[r2SCAN on HSE06 geometries] sinoite (Si2N2O), H in an interstitial position next to a Si vacancy, charge -2, spin 1/2, about C1 symmetry, nucleus: N with 2 Si at 1.69 to 1.70 Å, with the most spin: ¹⁴N nuclear quadrupole coupling constant = 4.76 MHz, Voronoi spin population of the atom = 0.740 electrons
[ωB97M-V//ωB97X-D3(BJ)] gas-phase ion-pair formation e⁻ + SiHMeCl2 → SiHCl2⁻ + CH3⁺ + e⁻ (remark: not checked against measurements): thermodynamic threshold energy at 0 K = 11.33 eV
[RPBE] Σ7 (21-30) twin boundary in WC-type TaN (remark: not checked against measurements; a lower structure may exist): grain boundary energy per unit area = 1.571 J/m2
[HSE06] V_O near the orthorhombic Hf0.5Zr0.5O2(100)/amorphous SiO2 interface, in orthorhombic Hf0.5Zr0.5O2, 1.8 Å from interface 1, at a mixed 2Hf/1Zr coordinated site (remark: one site in one model): net magnetic moment (spin only) in charge state -1 = 1 μ_B, shortest Zr-Hf distance across the vacancy in charge state -1 = 3.33 Å, peak single-atom spin from Hirshfeld population analysis, on Zr, in the -1 charge state = 0.50 μ_B